DFT results

formula, symmetry, theory, weighted surface energy of the Wulff shape [J/m²], surface area fraction of the dominant form on the equilibrium crystal shape [%], equilibrium morphology flatness, equilibrium crystal shape (ECS) elongation, ECS sphericity, energy of formation for a particle 5 nanometres in size [eV per atom]
Ba2 Ga5 Zn3, "P4̄m2, no. 115", r2SCAN+rVV10, 0.967, 32, 1, 1, 0.96, -0.269